Calculated properties

Compound	Space group	Functional	Energy above the hull (EAH) [meV per atom]	Cohesive energy of the solid [eV per atom]	Density [g/cm3]
RbYP₂O₇	P2₁/c	r²SCAN	0.0	5.78	3.25